Computed values

r2SCAN run on Rh2CoIn (space group I4/mmm) (remark: doubtful: the cell isn't fully relaxed) finished: longitudinal acoustic velocity (polycrystalline average) = 5.098 km s⁻¹, shear sound speed (polycrystalline) = 2.527 km s⁻¹, ΘD (elastic) = 344.4 K
rVV10 run on LiVBr4 (space group P2/m), spins up-up-down finished: mean NN distance = 2.583 Å
LDA run on hexagonal Laves phase PuOs2 finished: mean density of states in a window of roughly ±0.4 eV centred on EF = 2.142 states/eV per atom, degree of spin polarisation around EF = 55.42 %, maximum spin magnetic moment on a single atom = 4.344 μB
rSCAN run on Ta2CoIrGe2 (space group Pmc21), +2.4% biaxial strain in the (100) plane finished: calculated band gap Eg = 0.00 eV
PET-OMat-S (machine-learned potential) run on ordered Zr0.5Ti0.5N (space group C2/m), -3% uniaxial strain along [100] finished: average volume per atom = 10.8 Å3/atom
MVS run on CaRu2BPb2 (space group P4/mmm) finished: mean density of states in a window of roughly ±0.2 eV centred on EF = 0.305 states/eV per atom
N12 run on Rb3CrS4 (space group I-43m) finished: average volume per atom = 30.8 Å3/atom
BEEF-vdW run on ordered Si0.5Sn0.5 (space group I-4), -0.8% biaxial strain in the (001) plane finished: average volume per atom = 27.6 Å3/atom
r2SCAN run on AgCuHgGeS4 (space group I-4) (remark: doubtful: the gap is so narrow that the bands may be inverted) finished: average electron effective mass = 0.07 m_0
PBEsol run on SrB2MnO6 (space group R-3), spins up-up-down finished: maximum spin magnetic moment on a single atom = 2.715 μB, E − E(FM start) = 5.139 meV per Mn atom
MACE-MPA-0 (machine-learned potential) run on In3B2SbAs4 (space group Imm2) finished: bulk modulus B0 = 60 GPa
MEAM (force field) run on Pt5Ni7 (space group Pmmm) (remark: without LO-TO splitting) finished: highest-frequency Γ mode without LO–TO splitting = 253 cm⁻¹